First-principles data

| formula | symmetry | case | functional | result |
|---|---|---|---|---|
| Br1 Cl1 H2 Sr2 | P4mm, no. 99 | uniaxial [100] strain of -1.6% | DFT (LDA) | average volume per atom 19.0 Å^3/atom |
| Zn2Si | I41/amd | on the lattice of Zn2Ge | DFT-PBEsol | electronic DOS in a window of about ±0.2 eV centered on the Fermi energy 0.395 states/eV per atom |
| Al1 N3 Sc2 | Immm, no. 71 | - | mBJ | orientationally averaged effective hole mass (harmonic average) 0.447 m_0 |
| As1 Ga7 P6 | Cm, no. 8 | - | PET-MAD-S 1.6 (machine-learned potential) | GH 48.01 GPa; Young's modulus E in the Hill approximation 118.9 GPa; Poisson's ratio from the Hill-averaged bulk and shear moduli 0.238; empirical Vickers hardness estimate 7.249 GPa; aggregate compressional wave velocity VP 5.686 km s⁻¹; S-wave velocity of the polycrystalline material 3.334 km s⁻¹ |
| ordered Na₀.₅Li₀.₅H | P4/mmm, no. 123 | (001) biaxial strain, ε = +1% | DFT-r2SCAN | electron band mass 0.47 m_0 |
| ordered Sn₀.₅Ge₀.₅Te | Imma, no. 74 | - | PET-OMAD-S (machine-learned potential) | average volume per atom 28.3 Å^3/atom |
| Al1 Cu1 Mn1 Sn1 | P4mm, no. 99 | +3.6% biaxial strain in (001), no Poisson relaxation | DFT-PBEsol | magnetic moment 0.00 μ_B/atom |
| Cu3 Ni2 | C2/m, no. 12 | +1.5% biaxial strain in (100), no Poisson relaxation | DFT-PBEsol | mean NN distance 2.478 Å; distance from nickel to the closest atom in its first coordination shell 2.467 Å; longest Ni bond length in the first coordination shell 2.546 Å |